Calculated properties

compound, symmetry, functional, remark, energy relative to fcc [meV per atom]
hcp gold, "P6₃/mmc, no. 194", r²SCAN+SOC, doubtful: it includes the strain energy of another functional's geometry, 2.87